Task: estimate the DFT-r2SCAN result for ZnHfN (Pc).
Answer: ρ 11.11 g/cc, ΔE vs. competing phases 55 meV atom⁻¹, cohesive energy (E_coh) 5.43 eV/atom and Fermi-level density of states 0.15 per eV per atom

Q: What does DFT-PBEsol give for YNi₂Pd₄ (Cmmm)?
A: The ρ is 10.23 g/cc, the ΔE vs. competing phases is 48 meV atom⁻¹ and the Fermi-level density of states is 0.72 per eV per atom.

Task: estimate the r2SCANh result for Ba₃Sm₂O₆ (R-3c).
Answer: ρ 6.58 g/cc and ΔE vs. competing phases 50 meV atom⁻¹

Task: estimate the r2SCAN+rVV10 result for YCuNiS₄ (Pm).
Answer: ρ 4.56 g/cc, ΔE vs. competing phases 87 meV atom⁻¹, cohesive energy (E_coh) 4.72 eV/atom and Fermi-level density of states 0.01 per eV per atom

Task: estimate the DFT-r2SCAN result for YHfGe₂N₅ (P-1).
Answer: ρ 6.92 g/cc, ΔE vs. competing phases 7 meV atom⁻¹ and cohesive energy (E_coh) 5.69 eV/atom

Task: estimate the DFT-r2SCAN result for Sr₂VO₄F (Pc).
Answer: ρ 4.13 g/cc, ΔE vs. competing phases 56 meV atom⁻¹ and cohesive energy (E_coh) 5.86 eV/atom

Task: estimate the r2SCAN+rVV10 result for ZnAu₃GaSe₄ (P1).
Answer: ρ 7.96 g/cc, ΔE vs. competing phases 140 meV atom⁻¹ and cohesive energy (E_coh) 3.27 eV/atom

Q: What does DFT-r2SCAN give for MgCoMnAlO₆ (R-3)?
A: The ρ is 4.86 g/cc, the ΔE vs. competing phases is 51 meV atom⁻¹ and the cohesive energy (E_coh) is 5.37 eV/atom.

Task: estimate the r2SCAN+rVV10 result for Ga₃S₄ (P-1).
Answer: ρ 3.69 g/cc, ΔE vs. competing phases 39 meV atom⁻¹ and cohesive energy (E_coh) 3.82 eV/atom

Q: What does r2SCAN+rVV10 give for MgZnNiPtS₄ (Pmm2)?
A: The ρ is 5.18 g/cc, the ΔE vs. competing phases is 199 meV atom⁻¹ and the cohesive energy (E_coh) is 4.08 eV/atom.

Q: What does DFT-r2SCAN give for Zn₂Co₃IrS₈ (R-3m)?
A: The ρ is 5.52 g/cc, the ΔE vs. competing phases is 21 meV atom⁻¹ and the cohesive energy (E_coh) is 4.06 eV/atom.

Q: What does r2SCAN+rVV10 give for Au₅Ge₂As₃ (Pnma)?
A: The ρ is 11.10 g/cc, the ΔE vs. competing phases is 190 meV atom⁻¹, the cohesive energy (E_coh) is 3.52 eV/atom and the Fermi-level density of states is 0.24 per eV per atom.

Task: estimate the DFT-r2SCAN result for TaFe₃Co₈Ga₄ (P4/mmm).
Answer: ρ 9.55 g/cc, ΔE vs. competing phases 81 meV atom⁻¹, cohesive energy (E_coh) 4.65 eV/atom and Fermi-level density of states 0.31 per eV per atom

Task: estimate the r2SCAN+rVV10 result for VPdCuP₂ (Pmn2₁).
Answer: ρ 6.92 g/cc, ΔE vs. competing phases 38 meV atom⁻¹, cohesive energy (E_coh) 4.66 eV/atom and Fermi-level density of states 0.35 per eV per atom

Q: What does DFT-r2SCAN give for Al₆Ge (Cmcm)?
A: The ρ is 3.26 g/cc, the ΔE vs. competing phases is 179 meV atom⁻¹, the cohesive energy (E_coh) is 3.45 eV/atom and the Fermi-level density of states is 0.38 per eV per atom.

Q: What does r2SCAN+rVV10 give for FeGa2S5 (Pmn21)?
A: The ρ is 3.94 g/cc and the cohesive energy (E_coh) is 3.88 eV/atom.

Q: What does r2SCAN+rVV10 give for AlTiSe₃ (P2₁/m)?
A: The ρ is 4.51 g/cc, the ΔE vs. competing phases is 8 meV atom⁻¹, the cohesive energy (E_coh) is 4.53 eV/atom and the Fermi-level density of states is 0.22 per eV per atom.

Task: estimate the DFT-r2SCAN result for VWSn₂ (C2/m).
Answer: ρ 9.34 g/cc, ΔE vs. competing phases 57 meV atom⁻¹, cohesive energy (E_coh) 4.81 eV/atom and Fermi-level density of states 0.32 per eV per atom

Task: estimate the DFT-r2SCAN result for Nb₄Cr₃Cu₃ (Cm).
Answer: ρ 8.17 g/cc, ΔE vs. competing phases 63 meV atom⁻¹, cohesive energy (E_coh) 4.73 eV/atom and Fermi-level density of states 0.60 per eV per atom

Task: estimate the DFT-r2SCAN result for BaNb2Co2As4 (P-6m2).
Answer: ρ 6.78 g/cc, ΔE vs. competing phases 100 meV atom⁻¹, cohesive energy (E_coh) 4.58 eV/atom and Fermi-level density of states 0.09 per eV per atom

Q: What does r2SCAN+rVV10 give for AuSb₄P₅ (P2/m)?
A: The ρ is 5.59 g/cc, the ΔE vs. competing phases is 160 meV atom⁻¹, the cohesive energy (E_coh) is 3.15 eV/atom and the Fermi-level density of states is 0.12 per eV per atom.

Q: What does r2SCAN+rVV10 give for BiCu(CO₃)₂ (P2₁)?
A: The ρ is 5.34 g/cc, the ΔE vs. competing phases is 47 meV atom⁻¹ and the cohesive energy (E_coh) is 5.19 eV/atom.

Task: estimate the r2SCAN+rVV10 result for LiInGeAs (R-3m).
Answer: ρ 4.97 g/cc, ΔE vs. competing phases 13 meV atom⁻¹, cohesive energy (E_coh) 3.25 eV/atom and Fermi-level density of states 0.00 per eV per atom

Task: estimate the r2SCAN+rVV10 result for AsTeF (P21).
Answer: ρ 5.07 g/cc, ΔE vs. competing phases 31 meV atom⁻¹ and cohesive energy (E_coh) 3.14 eV/atom